Calculations on NbTi3C2N2 in R3m with r2SCAN+rVV10 (remark: doubtful: it includes the strain energy of another functional's geometry) yield a formation enthalpy of -1.41 eV atom⁻¹.
Calculations on CuBa2Si2O7 in P-421m with MACE-MPA-0 (machine-learned potential) yield a formation enthalpy of -2.70 eV atom⁻¹.
With vdW-DF3-opt1, we obtain for Pt8Zr in I4/mmm (remark: doubtful: it includes the strain energy of another functional's geometry) a formation enthalpy of -0.52 eV atom⁻¹.
With rev-vdW-DF2, we obtain for Cu4Si in I4/m (remark: doubtful: it includes the strain energy of another functional's geometry) a formation enthalpy of -0.04 eV atom⁻¹.
Calculations on Ru3Mo2W in P-6m2 with GGA-PBEsol yield a formation enthalpy of 0.08 eV atom⁻¹.
With MACE-MPA-0 (machine-learned potential), we obtain for Cd2Zn2Ca4As3P in Pm a formation enthalpy of -0.70 eV atom⁻¹.
Calculations on VTaO5 in Pnma with r2SCAN+rVV10 yield a formation enthalpy of -2.83 eV atom⁻¹.
With GGA-PBEsol, we obtain for Mo3Nb2 in R-3m a formation enthalpy of -0.11 eV atom⁻¹.